First-principles data

(013)-oriented Ni₂Ge surface (Pnma), without spin polarization; r2SCAN meta-GGA; surface energy σ 1.50 J/m²
Ca3InP3 (Pnma), P vacancy; a hydrogen-like model (on r2SCAN's band mass) (remark: a hydrogen-like estimate); EC − ED (HSE06) 0.01 eV